DFT results

* stibnite antimony trisulfide (Pnma), substitutional Cr impurity at the Sb site, 4c Wyckoff site, 5 S neighbors, mean distance 2.70 Å: DD-RSH-CAM d_NN(Cr–S) at q = -3 2.51 Å, distance of the Cr atom from the lattice site, charge -3 0.21 Å